Calculated properties

With PBEsol + Boltzmann transport with a constant mean free path, we obtain for tetragonal ScNiC2 (space group P4/nmm) (structure optimized with r2SCAN) (remark: not checked against measurements) a transverse Lorentz-force magnetoresistance Δρ/ρ (mean over three axes, B × MFP = 100 T nm) of 0.77 %, a transverse Lorentz-force magnetoresistance Δρ/ρ (mean over three axes, B × MFP = 1000 T nm) of 24 %, a longitudinal orbital magnetoresistance Δρ/ρ at Bℓ = 100 T nm, averaged over three axes of 0.44 % and a longitudinal orbital magnetoresistance Δρ/ρ at Bℓ = 1000 T nm, averaged over three axes of 11 %. With r²SCAN + Boltzmann transport with a constant mean free path, we obtain for orthorhombic TaNiP2 (space group Pnma) (r2SCAN-optimized geometry with lattice parameters b < a < c) (remark: not checked against measurements) a transverse Lorentz-force magnetoresistance Δρ/ρ (mean over three axes, B × MFP = 100 T nm) of 1.9 %, a transverse Lorentz-force magnetoresistance Δρ/ρ (mean over three axes, B × MFP = 1000 T nm) of 55 %, a longitudinal orbital magnetoresistance Δρ/ρ at Bℓ = 100 T nm, averaged over three axes of 0.97 % and a longitudinal orbital magnetoresistance Δρ/ρ at Bℓ = 1000 T nm, averaged over three axes of 24 %. With LAK + Boltzmann transport with a constant mean free path, we obtain for orthorhombic LaTe2 (lanthanum ditelluride) (space group Pma2) (r2SCAN-optimized geometry with lattice parameters b < a < c) (remark: not checked against measurements; without dispersion, so weakly bound layers or chains may lie too far apart; its Fermi surface is small, so slight doping could change this greatly) a transverse Lorentz-force magnetoresistance Δρ/ρ (mean over three axes, B × MFP = 100 T nm) of 8.3 %, a transverse Lorentz-force magnetoresistance Δρ/ρ (mean over three axes, B × MFP = 1000 T nm) of 210 %, a longitudinal orbital magnetoresistance Δρ/ρ at Bℓ = 100 T nm, averaged over three axes of 0.24 % and a longitudinal orbital magnetoresistance Δρ/ρ at Bℓ = 1000 T nm, averaged over three axes of 2.5 %. Calculations on Y2Au2Sn (space group P42/mnm) (r2SCAN structure) with r²SCAN + spin-orbit coupling + Boltzmann transport with a constant mean free path (remark: not checked against measurements) yield a transverse Lorentz-force magnetoresistance Δρ/ρ (mean over three axes, B × MFP = 100 T nm) of 3.0 %, a transverse Lorentz-force magnetoresistance Δρ/ρ (mean over three axes, B × MFP = 1000 T nm) of 69 %, a longitudinal orbital magnetoresistance Δρ/ρ at Bℓ = 100 T nm, averaged over three axes of 0.98 % and a longitudinal orbital magnetoresistance Δρ/ρ at Bℓ = 1000 T nm, averaged over three axes of 11 %. With HSE06 + Boltzmann transport with a constant mean free path, we obtain for orthorhombic TaRhSi (space group Pnma) (r2SCAN-optimized geometry with lattice parameters b < a < c) (remark: not checked against measurements) a transverse Lorentz-force magnetoresistance Δρ/ρ (mean over three axes, B × MFP = 100 T nm) of 2.5 %, a transverse Lorentz-force magnetoresistance Δρ/ρ (mean over three axes, B × MFP = 1000 T nm) of 95 %, a longitudinal orbital magnetoresistance Δρ/ρ at Bℓ = 100 T nm, averaged over three axes of 1.0 % and a longitudinal orbital magnetoresistance Δρ/ρ at Bℓ = 1000 T nm, averaged over three axes of 28 %. Calculations on antiperovskite Ti3InC (space group Pm-3m) (r2SCAN structure) with HSE06 + Boltzmann transport with a constant mean free path (remark: not checked against measurements) yield a transverse Lorentz-force magnetoresistance Δρ/ρ (mean over three axes, B × MFP = 100 T nm) of 0.23 %, a transverse Lorentz-force magnetoresistance Δρ/ρ (mean over three axes, B × MFP = 1000 T nm) of 15 %, a longitudinal orbital magnetoresistance Δρ/ρ at Bℓ = 100 T nm, averaged over three axes of 0.024 % and a longitudinal orbital magnetoresistance Δρ/ρ at Bℓ = 1000 T nm, averaged over three axes of 1.1 %. Calculations on tetragonal PtPb2 (space group I4/mcm) (structure optimized with r2SCAN) with r²SCAN + Boltzmann transport with a constant mean free path (remark: not checked against measurements) yield a transverse Lorentz-force magnetoresistance Δρ/ρ (mean over three axes, B × MFP = 100 T nm) of 3.0 %, a transverse Lorentz-force magnetoresistance Δρ/ρ (mean over three axes, B × MFP = 1000 T nm) of 72 %, a longitudinal orbital magnetoresistance Δρ/ρ at Bℓ = 100 T nm, averaged over three axes of 1.9 % and a longitudinal orbital magnetoresistance Δρ/ρ at Bℓ = 1000 T nm, averaged over three axes of 29 %. Calculations on AlB2-type ZrB2 (space group P6/mmm) (r2SCAN structure) with PBEsol + Boltzmann transport with a constant mean free path (remark: not checked against measurements) yield a transverse Lorentz-force magnetoresistance Δρ/ρ (mean over three axes, B × MFP = 100 T nm) of 2.0 %, a transverse Lorentz-force magnetoresistance Δρ/ρ (mean over three axes, B × MFP = 1000 T nm) of 80 %, a longitudinal orbital magnetoresistance Δρ/ρ at Bℓ = 100 T nm, averaged over three axes of 1.7 % and a longitudinal orbital magnetoresistance Δρ/ρ at Bℓ = 1000 T nm, averaged over three axes of 44 %. With r²SCAN + spin-orbit coupling + Boltzmann transport with a constant mean free path, we obtain for fluorite-type lanthanum dihydride (space group Fm-3m) (structure optimized with r2SCAN) (remark: not checked against measurements) a transverse Lorentz-force magnetoresistance Δρ/ρ (mean over three axes, B × MFP = 100 T nm) of 0.12 %, a transverse Lorentz-force magnetoresistance Δρ/ρ (mean over three axes, B × MFP = 1000 T nm) of 8.8 %, a longitudinal orbital magnetoresistance Δρ/ρ at Bℓ = 100 T nm, averaged over three axes of 0.032 % and a longitudinal orbital magnetoresistance Δρ/ρ at Bℓ = 1000 T nm, averaged over three axes of 2.3 %. With LAK + Boltzmann transport with a constant mean free path, we obtain for tetragonal RhSn2 (space group I4/mcm) (structure optimized with r2SCAN) (remark: not checked against measurements) a transverse Lorentz-force magnetoresistance Δρ/ρ (mean over three axes, B × MFP = 100 T nm) of 2.0 %, a transverse Lorentz-force magnetoresistance Δρ/ρ (mean over three axes, B × MFP = 1000 T nm) of 48 %, a longitudinal orbital magnetoresistance Δρ/ρ at Bℓ = 100 T nm, averaged over three axes of 1.2 % and a longitudinal orbital magnetoresistance Δρ/ρ at Bℓ = 1000 T nm, averaged over three axes of 17 %. Calculations on tetragonal CsCu4S3 (space group P4/mmm) (structure optimized with r2SCAN) with LAK + Boltzmann transport with a constant mean free path (remark: not checked against measurements) yield a transverse Lorentz-force magnetoresistance Δρ/ρ (mean over three axes, B × MFP = 100 T nm) of 1.4 %, a transverse Lorentz-force magnetoresistance Δρ/ρ (mean over three axes, B × MFP = 1000 T nm) of 46 %, a longitudinal orbital magnetoresistance Δρ/ρ at Bℓ = 100 T nm, averaged over three axes of 0.41 % and a longitudinal orbital magnetoresistance Δρ/ρ at Bℓ = 1000 T nm, averaged over three axes of 7.3 %. With HSE06 + Boltzmann transport with a constant mean free path, we obtain for tetragonal CaRu2P2 (space group I4/mmm) (structure optimized with r2SCAN) (remark: not checked against measurements) a transverse Lorentz-force magnetoresistance Δρ/ρ (mean over three axes, B × MFP = 100 T nm) of 0.34 %, a transverse Lorentz-force magnetoresistance Δρ/ρ (mean over three axes, B × MFP = 1000 T nm) of 14 %, a longitudinal orbital magnetoresistance Δρ/ρ at Bℓ = 100 T nm, averaged over three axes of 0.14 % and a longitudinal orbital magnetoresistance Δρ/ρ at Bℓ = 1000 T nm, averaged over three axes of 5.6 %. Calculations on Zr3Cu4Ge2 (space group P-62m) (r2SCAN structure) with PBEsol + Boltzmann transport with a constant mean free path (remark: not checked against measurements) yield a transverse Lorentz-force magnetoresistance Δρ/ρ (mean over three axes, B × MFP = 100 T nm) of 2.3 %, a transverse Lorentz-force magnetoresistance Δρ/ρ (mean over three axes, B × MFP = 1000 T nm) of 72 %, a longitudinal orbital magnetoresistance Δρ/ρ at Bℓ = 100 T nm, averaged over three axes of 0.70 % and a longitudinal orbital magnetoresistance Δρ/ρ at Bℓ = 1000 T nm, averaged over three axes of 9.3 %. Calculations on Pt2NiGe (space group Fmmm) (r2SCAN structure, axes a < b < c) with HSE06 + Boltzmann transport with a constant mean free path (remark: not checked against measurements) yield a transverse Lorentz-force magnetoresistance Δρ/ρ (mean over three axes, B × MFP = 100 T nm) of 3.5 %, a transverse Lorentz-force magnetoresistance Δρ/ρ (mean over three axes, B × MFP = 1000 T nm) of 97 %, a longitudinal orbital magnetoresistance Δρ/ρ at Bℓ = 100 T nm, averaged over three axes of 1.3 % and a longitudinal orbital magnetoresistance Δρ/ρ at Bℓ = 1000 T nm, averaged over three axes of 15 %. With LAK + Boltzmann transport with a constant mean free path, we obtain for hexagonal YPdTl (space group P-62m) (structure optimized with r2SCAN) (remark: not checked against measurements) a transverse Lorentz-force magnetoresistance Δρ/ρ (mean over three axes, B × MFP = 100 T nm) of 3.3 %, a transverse Lorentz-force magnetoresistance Δρ/ρ (mean over three axes, B × MFP = 1000 T nm) of 62 %, a longitudinal orbital magnetoresistance Δρ/ρ at Bℓ = 100 T nm, averaged over three axes of 1.2 % and a longitudinal orbital magnetoresistance Δρ/ρ at Bℓ = 1000 T nm, averaged over three axes of 18 %. With LAK + Boltzmann transport with a constant mean free path, we obtain for orthorhombic Al2NiSc (space group Cmcm) (r2SCAN-optimized geometry with lattice parameters a < c < b) (remark: not checked against measurements) a transverse Lorentz-force magnetoresistance Δρ/ρ (mean over three axes, B × MFP = 100 T nm) of 0.74 %, a transverse Lorentz-force magnetoresistance Δρ/ρ (mean over three axes, B × MFP = 1000 T nm) of 21 %, a longitudinal orbital magnetoresistance Δρ/ρ at Bℓ = 100 T nm, averaged over three axes of 0.38 % and a longitudinal orbital magnetoresistance Δρ/ρ at Bℓ = 1000 T nm, averaged over three axes of 10 %. With HSE06 + Boltzmann transport with a constant mean free path, we obtain for cubic Ta3Sn (space group Pm-3n) (structure optimized with r2SCAN) (remark: not checked against measurements) a transverse Lorentz-force magnetoresistance Δρ/ρ (mean over three axes, B × MFP = 100 T nm) of 1.2 %, a transverse Lorentz-force magnetoresistance Δρ/ρ (mean over three axes, B × MFP = 1000 T nm) of 40 %, a longitudinal orbital magnetoresistance Δρ/ρ at Bℓ = 100 T nm, averaged over three axes of 0.24 % and a longitudinal orbital magnetoresistance Δρ/ρ at Bℓ = 1000 T nm, averaged over three axes of 4.9 %. With LAK + Boltzmann transport with a constant mean free path, we obtain for monoclinic Ni4B3 (r2SCAN-optimized geometry with lattice parameters b < a < c) (remark: not checked against measurements) a transverse Lorentz-force magnetoresistance Δρ/ρ (mean over three axes, B × MFP = 100 T nm) of 1.9 %, a transverse Lorentz-force magnetoresistance Δρ/ρ (mean over three axes, B × MFP = 1000 T nm) of 47 %, a longitudinal orbital magnetoresistance Δρ/ρ at Bℓ = 100 T nm, averaged over three axes of 1.2 % and a longitudinal orbital magnetoresistance Δρ/ρ at Bℓ = 1000 T nm, averaged over three axes of 24 %. Calculations on fcc yttrium dihydride (structure optimized with r2SCAN) with LAK + Boltzmann transport with a constant mean free path (remark: not checked against measurements) yield a transverse Lorentz-force magnetoresistance Δρ/ρ (mean over three axes, B × MFP = 100 T nm) of 0.063 %, a transverse Lorentz-force magnetoresistance Δρ/ρ (mean over three axes, B × MFP = 1000 T nm) of 5.4 %, a longitudinal orbital magnetoresistance Δρ/ρ at Bℓ = 100 T nm, averaged over three axes of 0.057 % and a longitudinal orbital magnetoresistance Δρ/ρ at Bℓ = 1000 T nm, averaged over three axes of 4.6 %. With PBEsol + Boltzmann transport with a constant mean free path, we obtain for orthorhombic Rb2Zn5Sb4 (space group Cmcm) (r2SCAN-optimized geometry with lattice parameters b < a < c) (remark: not checked against measurements; without dispersion, so weakly bound layers or chains may lie too far apart; its Fermi surface is small, so slight doping could change this greatly; it has a gap, or nearly one, in some functional, so may be no metal) a transverse Lorentz-force magnetoresistance Δρ/ρ (mean over three axes, B × MFP = 100 T nm) of 4.2 %, a transverse Lorentz-force magnetoresistance Δρ/ρ (mean over three axes, B × MFP = 1000 T nm) of 160 %, a longitudinal orbital magnetoresistance Δρ/ρ at Bℓ = 100 T nm, averaged over three axes of 0.46 % and a longitudinal orbital magnetoresistance Δρ/ρ at Bℓ = 1000 T nm, averaged over three axes of 3.2 %. With HSE06 + Boltzmann transport with a constant mean free path, we obtain for CrB-type vanadium monoboride (structure optimized with r2SCAN, axes chosen so that b > a > c) (remark: not checked against measurements) a transverse Lorentz-force magnetoresistance Δρ/ρ (mean over three axes, B × MFP = 100 T nm) of 1.6 %, a transverse Lorentz-force magnetoresistance Δρ/ρ (mean over three axes, B × MFP = 1000 T nm) of 51 %, a longitudinal orbital magnetoresistance Δρ/ρ at Bℓ = 100 T nm, averaged over three axes of 1.1 % and a longitudinal orbital magnetoresistance Δρ/ρ at Bℓ = 1000 T nm, averaged over three axes of 31 %. Calculations on orthorhombic CaAg (space group Cmcm) (r2SCAN-optimized geometry with lattice parameters a < c < b) with r²SCAN + spin-orbit coupling + Boltzmann transport with a constant mean free path (remark: not checked against measurements) yield a transverse Lorentz-force magnetoresistance Δρ/ρ (mean over three axes, B × MFP = 100 T nm) of 1.8 %, a transverse Lorentz-force magnetoresistance Δρ/ρ (mean over three axes, B × MFP = 1000 T nm) of 43 %, a longitudinal orbital magnetoresistance Δρ/ρ at Bℓ = 100 T nm, averaged over three axes of 0.55 % and a longitudinal orbital magnetoresistance Δρ/ρ at Bℓ = 1000 T nm, averaged over three axes of 12 %. Calculations on GeNb3S6 (space group P63/mcm) (r2SCAN structure) with PBEsol + Boltzmann transport with a constant mean free path (remark: not checked against measurements) yield a transverse Lorentz-force magnetoresistance Δρ/ρ (mean over three axes, B × MFP = 100 T nm) of 2.0 %, a transverse Lorentz-force magnetoresistance Δρ/ρ (mean over three axes, B × MFP = 1000 T nm) of 53 %, a longitudinal orbital magnetoresistance Δρ/ρ at Bℓ = 100 T nm, averaged over three axes of 0.20 % and a longitudinal orbital magnetoresistance Δρ/ρ at Bℓ = 1000 T nm, averaged over three axes of 1.2 %. Calculations on hexagonal CaIn2 (space group P63/mmc) (structure optimized with r2SCAN) with HSE06 + Boltzmann transport with a constant mean free path (remark: not checked against measurements) yield a transverse Lorentz-force magnetoresistance Δρ/ρ (mean over three axes, B × MFP = 100 T nm) of 1.7 %, a transverse Lorentz-force magnetoresistance Δρ/ρ (mean over three axes, B × MFP = 1000 T nm) of 91 %, a longitudinal orbital magnetoresistance Δρ/ρ at Bℓ = 100 T nm, averaged over three axes of 0.28 % and a longitudinal orbital magnetoresistance Δρ/ρ at Bℓ = 1000 T nm, averaged over three axes of 5.1 %.